Calculated properties

MgCdSn2F12 (magnesium cadmium tin fluoride) (I4/mmm)
functional: DFT-r2SCAN
remark: doubtful: the cell and its end members may not have kept one structure
enthalpy of mixing ΔH_mix from the P4/mmm end members MgSnF6 and CdSnF6: -11.44 meV per atom